{"compound": "Cd3MgO4", "space_group": "P-43m, no. 215", "system": "Mg vacancy", "method": "r2SCAN with HSE06 band edges", "remark": "further charges may be stable", "number of singly occupied orbitals in the +3 charge state": 1, "number of singly occupied orbitals in the +2 charge state": 2, "number of singly occupied orbitals in the +1 charge state": 1, "number of singly occupied orbitals in the -2 charge state": 0.00}
{"compound": "Al10ZnO16", "space_group": "R3m, no. 160", "system": "Zn antisite on the Al site, 3a (0, 0, 0.62)", "method": "r2SCAN with HSE06 band edges", "remark": "further charges may be stable", "number of singly occupied orbitals in the 0 charge state": 1, "number of singly occupied orbitals in the -1 charge state": 0.00}
{"compound": "Ga3ZnON3", "space_group": "P1, no. 1", "system": "Mg replacing Ga, 1a (0.15, 0.32, 0.76)", "method": "r2SCAN with HSE06 band edges", "remark": "further charges may be stable", "number of singly occupied orbitals in the 0 charge state": 1, "number of singly occupied orbitals in the -1 charge state": 0.00}
{"compound": "coesite (silicon dioxide)", "space_group": "C2/c, no. 15", "system": "Si self-interstitial", "method": "r2SCAN with HSE06 band edges", "number of singly occupied orbitals in the +4 charge state": 0.00, "number of singly occupied orbitals in the +3 charge state": 1, "number of singly occupied orbitals in the +2 charge state": 0.00, "number of singly occupied orbitals in the +1 charge state": 1, "number of singly occupied orbitals in the 0 charge state": 0.00, "number of singly occupied orbitals in the -1 charge state": 1}
{"compound": "GaMg2AgTe4", "space_group": "I-42m, no. 121", "system": "Ga antisite on the Mg site", "method": "r2SCAN+rVV10 with HSE06 band edges", "number of singly occupied orbitals in the +1 charge state": 0.00, "number of singly occupied orbitals in the 0 charge state": 1, "number of singly occupied orbitals in the -1 charge state": 0.00}
{"compound": "Al2Sr2O5", "space_group": "Ima2, no. 46", "system": "O self-interstitial", "method": "r2SCAN with HSE06 band edges", "remark": "further charges may be stable", "number of singly occupied orbitals in the -1 charge state": 1, "number of singly occupied orbitals in the -2 charge state": 0.00}
{"compound": "cubic diamond (carbon)", "system": "Co at an interstitial site", "method": "r2SCAN with HSE06 band edges", "number of singly occupied orbitals in the +2 charge state": 1, "number of singly occupied orbitals in the +1 charge state": 2, "number of singly occupied orbitals in the 0 charge state": 1, "number of singly occupied orbitals in the -1 charge state": 0.00}
{"compound": "Ag2CaSiSe4", "space_group": "I222, no. 23", "system": "Eu replacing Ca", "method": "r2SCAN+rVV10 with HSE06 band edges", "number of singly occupied orbitals in the 0 charge state": 7}
{"compound": "rutile MgF2", "space_group": "P42/mnm", "system": "Cl on F's site", "method": "r2SCAN with HSE06 band edges", "number of singly occupied orbitals in the +3 charge state": 1, "number of singly occupied orbitals in the +2 charge state": 0.00, "number of singly occupied orbitals in the +1 charge state": 1, "number of singly occupied orbitals in the 0 charge state": 0.00}
{"compound": "C14H8Cu2N6O", "space_group": "C2/c, no. 15", "system": "C vacancy, Wyckoff site 8f, x = 0.05, y = 0.29, z = 0.44", "method": "r2SCAN+rVV10 with HSE06 band edges", "remark": "further charges may be stable", "number of singly occupied orbitals in the 0 charge state": 0.00, "number of singly occupied orbitals in the -1 charge state": 1}
{"compound": "RuPS", "space_group": "P2_1/c, no. 14", "system": "S vacancy", "method": "r2SCAN with HSE06 band edges", "number of singly occupied orbitals in the +2 charge state": 0.00, "number of singly occupied orbitals in the +1 charge state": 1, "number of singly occupied orbitals in the -1 charge state": 1, "number of singly occupied orbitals in the -2 charge state": 0.00}
{"compound": "HfO2 (hafnia)", "space_group": "Pca2_1, no. 29", "system": "Ru replacing Hf", "method": "r2SCAN with HSE06 band edges", "number of singly occupied orbitals in the -2 charge state": 0.00, "number of singly occupied orbitals in the -4 charge state": 0.00}